formula; space group; case; method; remark; CBM effective mass [mₑ]
HfGeSi₂O₈; No. 71; -; DFT (PBEsol); -; 0.36
ScCu₂InO₄; No. 12; +1.5% uniaxial strain along [001], other dimensions held; GLLB-SC; -; 0.52
ordered NaGa₀.₅Al₀.₅O₂; No. 12; -; rSCAN; -; 0.37
ordered SnS₀.₅Se₁.₅; No. 164; -1.5% biaxial strain in the (0001) plane; PBE+D3(BJ); -; 0.30
TlAlPAs; R3m; -; r2SCAN meta-GGA; doubtful: the gap is so narrow that the bands may be inverted; 0.03
ordered W₀.₅Mo₀.₅S₂; -; sheet; GFN1-xTB (tight binding); -; 0.50
Ba₂PbGeF₁₂; No. 12; -3% uniaxial strain along [010]; PW91; -; 1.33
Sr₂BiTaO₆; No. 25; at 2 GPa; vdW-DF2; -; 1.70
In₂TeN; No. 40; -; DFT-LDA; -; 0.42
ordered InSe₀.₅S₀.₅; -; sheet, +4% uniaxial strain in its plane, at right angles to a shortest lattice vector; r2SCAN meta-GGA; -; 0.21
Pb₂SnTiO₆; No. 160; -1.6% uniaxial strain along [0001]; DFT-LDA; -; 0.81
Cs₂AgSbCl₆ double perovskite; -; -1% biaxial strain in the (110) plane; r2SCAN meta-GGA; doubtful; 0.36
Al5P4As; Imm2; -; DFT (PBEsol); doubtful; 0.31
Pb₂SbCl; No. 156; -; WC; -; 0.34
ordered ZnS₀.₇₅Te₀.₂₅; No. 8; -; AM05; -; 0.16
ferroelectric orthorhombic ZrO₂; -; +0.5% biaxial strain in the (001) plane; DFT-LDA; doubtful; 1.83
Al4AsSb3; R3m; -; DFT (PBEsol); -; 0.10
cubic CsPbBr₃; No. 221; at 3 GPa; revPBE+SOC; -; 0.09
HfSiC₂; No. 156; +1.5% biaxial strain in the (0001) plane; WC; -; 0.58
InAlGa2O6; R3; -; GLLB-SC; -; 0.29
ordered Cd₀.₅Zn₀.₅S; No. 156; -0.5% biaxial strain in the (0001) plane; DFT-LDA; -; 0.14
Sn₃PtSe₈; No. 12; -1% biaxial strain in the (001) plane; rev-vdW-DF2; -; 0.31
ordered BaZr₀.₅Ti₀.₅O₃; No. 38; -; DFT (PBEsol); -; 0.66
tetragonal YOCl; No. 129; -; vdW-DF-cx; -; 0.57
ordered W₀.₇₅Mo₀.₂₅S₀.₅Se₁.₅; No. 156; -; GLLB-SC; doubtful; 0.74
Ga4B3P7; Cm; +3% uniaxial strain along [001]; GLLB-SC; -; 0.33
InCl₃; -; sheet; DFT (PBE); -; 0.82
ordered AgGa₀.₅Al₀.₅O₂; No. 12; at 10 GPa; mBJ; -; 0.39
CaMg₂Bi₂; No. 164; -; r2SCAN meta-GGA; doubtful; 0.30
InTaCl8; P2; -; LAK; doubtful; 2.43
BaHgS₂; No. 166; -; r2SCAN meta-GGA; -; 0.43
Mg₂SiO₄; No. 164; +1% uniaxial strain along [0001]; DFT (PBEsol); -; 0.40